Calculated properties

Crystal	Symmetry	System	Functional	Remark	Result
GaB5N4As2	P3m1	-	GFN1-xTB (tight binding)	-	volume 11 Å³ per atom
K3Ca2SbO6	Fddd	-3.6% uniaxial strain along [010], other dimensions held	DFT-PBEsol	-	energy relative to the unstrained cell 10.73 meV/atom; uniaxial stress, positive in tension -6.549 GPa
La3Pb	Pm-3m	-	r2SCAN+D3(BJ)	-	density of states within about 0.2 eV of the Fermi level 1.385 states/eV per atom
Y2Mg3Zn5	Amm2	-	DFT-PBEsol	-	volume 20 Å³ per atom
Cd6S5Se	P3m1	-	DFT-PBEsol	-	formation energy -0.6 eV per atom
ZrRu2Nb2N5	Imm2	-	DFT (r2SCAN)	doubtful: it includes the strain energy of another functional's geometry	formation energy -0.7 eV per atom
Mg2TlAlCl8	Cmmm	P = 2 GPa	DFT-PBEsol	doubtful	hole mass (harmonic mean over directions) 0.578 m_e
rock-salt HfN	Fm-3m	+2.4% biaxial strain in the (001) plane, other dimensions held	PET-OMat-S (machine-learned potential)	-	energy relative to the unstrained cell 24.61 meV/atom; mean in-plane stress, positive in tension 13.16 GPa